{"formula": "aluminium (Al)", "sg": "Fm-3m, #225", "case": "F_Al–N_i pair (with F off-center), supercell, N_sites = 108", "xc": "PBEsol on rescaled r2SCAN geometries", "remark": "not checked against measurements; may include binding to the vacancy beside F; the interaction reaches far, so further shells and periodic images may matter; only an order of magnitude, with no vibrational entropy", "log10 of the equilibrium pairing constant (the pairs' concentration over the product of the lone atoms', all per host atom, in dilute solution at 100 °C)": 4.6}
{"formula": "ruthenium metal (Ru)", "sg": "P63/mmc, #194", "case": "pair of substitutional silicon (replacing ruthenium) and interstitial oxygen atoms, supercell, N_sites = 96", "xc": "r2SCAN", "remark": "not checked against measurements; only an order of magnitude, with no vibrational entropy", "log10 of the equilibrium pairing constant (the pairs' concentration over the product of the lone atoms', all per host atom, in dilute solution at 100 °C)": 17.9, "log10 of the equilibrium pairing constant (the pairs' concentration over the product of the lone atoms', all per host atom, in dilute solution at 400 °C)": 9.9}
{"formula": "Mo", "sg": "Im-3m", "case": "Al-P pair (Al on Mo's site and P on Mo's site), 108-site supercell", "xc": "RPBE on rescaled r2SCAN geometries", "remark": "not checked against measurements; may not be converged with the k-mesh; only an order of magnitude, with no vibrational entropy", "log10 of the equilibrium pairing constant (the pairs' concentration over the product of the lone atoms', all per host atom, in dilute solution at 100 °C)": 1.7, "log10 of the equilibrium pairing constant (the pairs' concentration over the product of the lone atoms', all per host atom, in dilute solution at 400 °C)": 1.6}
{"formula": "nickel monosilicide (NiSi)", "sg": "Pnma, #62", "case": "As–N complex, with As substituting for Si and N sitting off-center in the Ni vacancy,, MnP structure, 96-atom host supercell", "xc": "PBEsol on rescaled r2SCAN geometries", "remark": "not checked against measurements; may include binding to the vacancy beside N; the interaction reaches far, so further shells and periodic images may matter; only an order of magnitude, with no vibrational entropy", "log10 of the equilibrium pairing constant (the pairs' concentration over the product of the lone atoms', all per host atom, in dilute solution at 100 °C)": 4.1, "log10 of the equilibrium pairing constant (the pairs' concentration over the product of the lone atoms', all per host atom, in dilute solution at 400 °C)": 2.6}